DFT results

orthorhombic Ba$_2$YInSe$_5$ (space group Cmc2$_1$) was studied in r2SCAN+rVV10, where its magnetic moment per atom equals 0.00 μB per atom.

Within r2SCAN+rVV10, hexagonal AgTaS$_2$ (space group P6$_3$/mmc) is found to have a magnetic moment per atom of 0.00 μB per atom.

Within GGA-PBE, Si9H (space group P-3m1) is found to have a magnetic moment per atom of 0.00 μB per atom.

hexagonal LaHI$_2$ (space group P6$_3$/mmc) was studied in r2SCAN+rVV10, where its magnetic moment per atom equals 0.00 μB per atom.

Within r2SCAN+rVV10, orthorhombic FeOF (space group Pmn2$_1$) is found to have a magnetic moment per atom of 0.00 μB per atom.

tetragonal KF$_2$ (space group I4/mmm) was studied in PBE0, where its magnetic moment per atom equals 0.33 μB per atom.

tetragonal CsMnP (space group P4/nmm) was studied in r²SCAN, where its magnetic moment per atom equals 0.00 μB per atom.

Within r²SCAN, B2 CoGa (space group Pm$\bar{3}$m) is found to have a magnetic moment per atom of 0.00 μB per atom.

Within r²SCAN, TiNi6Al (space group Fm-3m) (remark: the magnetic order is undecided) is found to have a magnetic moment per atom of 0.09 μB per atom.

monoclinic SrCaBr$_4$ (space group P2/c) was studied in optB86b-vdW, where its magnetic moment per atom equals 0.00 μB per atom.

Within r2SCAN+rVV10, monoclinic Tl$_3$ScCl$_6$ (space group P2$_1$/c) is found to have a magnetic moment per atom of 0.00 μB per atom.

tetragonal Pd$_2$PtCu (space group P4/mmm) was studied in r²SCAN, where its magnetic moment per atom equals 0.00 μB per atom.